- perovskite SrTiO3 with 4 Ca for Sr in 8 formula units, one quasi-random cell, (001) film at -3% biaxial strain, space group P42mc, pseudocubic axes a ≤ b: DFT (PBEsol) (remark: not checked against measurements; the perovskite cell's tilts and polarity may come from its cation order; for one orientation of the dopants) avg. ∠M–X–M (X = anion linking MX₆ octahedra) 158.5 degrees
- RP-phase Ba2HfO4, I4/mmm, zero stress, ideal RP cell axes, a ≤ b: DFT (PBEsol) (remark: not checked against measurements) avg. ∠M–X–M (X = anion linking MX₆ octahedra) 180.0 degrees
- NaNbO3 perovskite, stress-free, space group Cc, pseudocubic axes a ≤ b ≤ c: r2SCAN+rVV10 (remark: not checked against measurements; functionals give different space groups) avg. ∠M–X–M (X = anion linking MX₆ octahedra) 154.4 degrees, maximum lattice angle deviation from 90° 0.9 degrees
- perovskite BaZrO3 with 4 Ca for Ba in 8 formula units, one quasi-random cell, stress-free, space group Pm, pseudocubic axes a ≤ b ≤ c: DFT (PBEsol) (remark: not checked against measurements; the perovskite cell's tilts and polarity may come from its cation order) avg. ∠M–X–M (X = anion linking MX₆ octahedra) 155.0 degrees, maximum lattice angle deviation from 90° 0.1 degrees